| Formula | Symmetry | Case | Functional | Remark | Result |
|---|---|---|---|---|---|
| cubic Mg6TiO8 | #225 | - | r²SCAN | without LO-TO splitting | highest zone-center phonon 671 cm⁻¹ |
| trigonal Ga4NAs2P | #156 | - | HSE | - | volume 19.3 Å³ per atom |
| tetragonal Ba2AgSbO6 | #87 | - | HISS | doubtful: the k-points may have missed a band edge, or a crossing of bands | computed band gap 2.81 eV |
| rhombohedral NaFeO3 | #148 | - | LDA+U | - | largest spin moment on one atom 2.804 μB |
| orthorhombic LaCo3Pd2 | #65 | uniaxially strained by -3% along [010], zero transverse strain | PBEsol+DMFT | - | largest lasting moment of a d shell in the paramagnet 1.152 μB; largest instantaneous moment of a d shell 1.700 μB; mass enhancement of the quasiparticles 3.227 |
| orthorhombic RbNaLiH3 | #44 | - | GGA-PBEsol | - | highest zone-centre vibration of the computed cell 1023 cm⁻¹ |
| rhombohedral Sc2NS | #166 | - | r²SCAN | - | density of states within about 0.4 eV of the Fermi level 0.323 states/eV per atom; highest zone-centre vibration of the computed cell 449.4 cm⁻¹ |
| orthorhombic ordered InAs0.25Sb0.75 | #25 | (001) biaxial strain, ε = -1% | GGA-PBEsol | - | energy relative to the unstrained cell 1.292 meV/atom; mean in-plane stress, positive in tension -0.634 GPa |
| cubic Sr3AlO | #221 | - | GGA-PBEsol | - | volume 26.7 Å³ per atom |
| In5GaP6 | P3m1 | - | PET-MAD-S 1.6 (machine-learned potential) | - | lowest optical phonon at the zone centre (negative if imaginary) 35.34 cm⁻¹; mean lattice thermal conductivity at 300 K 38.12 W/(m K); lattice thermal conductivity across the c axis at 300 K 40.75 W/(m K); lattice thermal conductivity along the c axis at 300 K 32.87 W/(m K); mean lattice thermal conductivity at 300 K with a single isotope of each element 38.48 W/(m K) |
| tetragonal SrMgO2 | #129 | with the lattice vectors of BaMgO2 | r²SCAN | doubtful: two programs disagree under PBEsol | static dielectric constant 43.2 |
| CdSiBi2 | I-42d | -2% uniaxial strain along [100] | r²SCAN | - | energy relative to the unstrained cell 1.430 meV/atom; uniaxial stress, positive in tension -0.664 GPa |
| trigonal ZrSnSe3Te | #156 | - | LDA+SOC | - | computed band gap 0.00 eV |
| Mg3InN | Pm-3m | - | DFT-LDA | - | formation energy -0.51 eV per atom |
| tetragonal CaPdNiP2 | #119 | - | GGA-PBEsol | - | elastic constant C33 232.4 GPa; elastic constant C44 71.28 GPa; Drude plasma energy (mean over directions) 4.812 eV; Drude plasma energy (in the basal plane) 4.307 eV; Drude plasma energy (along c) 5.690 eV; resistivity times mean free path, ρλ (mean over directions) 12.26 10⁻¹⁶ Ω m² |
| cubic LuNi4Ge | #216 | - | rMS-RPBEl | - | density of states within about 0.2 eV of the Fermi level 0.764 states/eV per atom |
| cubic Hf3ZrCN3 | #221 | - | SevenNet-l3i5 (machine-learned potential) | - | longitudinal speed of sound in a polycrystal 6.120 km/s; transverse speed of sound in a polycrystal 3.383 km/s; elastic Debye temperature 489.8 K |
| rhombohedral Nb2Ru3Sn2 | #160 | - | HSE | - | computed band gap 0.70 eV |
| MoCoRh5Al | Pmmm | - | HSEsol | - | computed band gap 0.00 eV |
| trigonal V2TiSiC4 | #156 | uniaxially strained by +2.25% along [0001], zero transverse strain | MS-PBEl | - | density of states within about 0.2 eV of the Fermi level 0.472 states/eV per atom; energy relative to the unstrained cell 5.678 meV/atom; uniaxial stress, positive in tension 6.889 GPa |
| tetragonal ordered AlAs0.2Sb0.8 | #119 | - | PET-MAD-S 1.6 (machine-learned potential) | - | lowest optical phonon at the zone centre (negative if imaginary) 54.45 cm⁻¹; mean lattice thermal conductivity at 300 K 31.43 W/(m K); lattice thermal conductivity across the c axis at 300 K 35.38 W/(m K); mean lattice thermal conductivity at 300 K with a single isotope of each element 32.13 W/(m K) |
| tetragonal Ga4BAs5 | #119 | - | GFN1-xTB (tight binding) | without LO-TO splitting | highest zone-center phonon 512 cm⁻¹ |
| NaIrSe2 | R-3m | - | PET-OMat-S+D3(BJ) (machine-learned potential) | - | shear modulus (Hill average) 37.07 GPa; Young's modulus (Hill average) 94.11 GPa; elastic constant C11 167.5 GPa; elastic constant C12 52.79 GPa; elastic constant C13 40.28 GPa; elastic constant C33 70.27 GPa |
| triclinic Hf2Zr4Ga3N3 | #1 | - | PET-OMAD-S (machine-learned potential) | - | formation energy -1.26 eV per atom |
| monoclinic ordered Mg0.5Zn0.5O | #12 | under 10 GPa pressure | GGA-PBEsol | - | lowest optical phonon at the zone centre (negative if imaginary) 149.6 cm⁻¹; mean lattice thermal conductivity at 300 K 12.64 W/(m K); mean lattice thermal conductivity at 300 K with a single isotope of each element 12.94 W/(m K) |
| hexagonal ordered Ta0.6Nb0.4N | #187 | - | r²SCAN | - | formation energy -1.33 eV per atom |
| Sn4S7Se | R3m | at 6 GPa | PET-OMat-S (machine-learned potential) | - | volume 21.9 Å³ per atom |
| Mg2AuN | R-3m | - | GGA-PBEsol | - | lowest optical phonon at the zone centre (negative if imaginary) 71.77 cm⁻¹ |
| Cs3RbAu2P2 | Pm | - | PET-MAD-S 1.6 (machine-learned potential) | - | shear modulus (Hill average) 6.78 GPa; Young's modulus (Hill average) 18.14 GPa; Poisson's ratio (Hill average) 0.338; longitudinal speed of sound in a polycrystal 2.204 km/s; transverse speed of sound in a polycrystal 1.090 km/s; elastic Debye temperature 112.2 K |
| IrCo4 | R-3m | - | DFT-LDA | - | magnetic moment 1.27 μB per atom |
| tetragonal Ca4BiS2I | #139 | - | PET-OMat-S (machine-learned potential) | - | formation energy -1.50 eV per atom |
| rhombohedral CdMg6S7 | #160 | - | GGA-PBEsol | - | volume 22.9 Å³ per atom |